1. monoclinic Pb4SOSeTe (space group P2/m): B3LYP (remark: doubtful: it includes the strain energy of another functional's geometry) mixing energy relative to Pb4S2SeTe and Pb4O2SeTe in the P2/m structure 33.80 meV per atom